Simulation summary

Crystal	Case	Functional	Remark	⁹³Nb quadrupole coupling constant e²Qq/h [MHz]	EFG asymmetry parameter η
monoclinic hafnium oxide	Nb_Hf-Sn_Hf, charge 0, spin 1/2, about C1 symmetry, nucleus: Nb with 7 O at 1.98 to 2.27 Å, part of the defect and with the most spin	hybrid DFT (HSE06)	not checked against measurements	125	0.31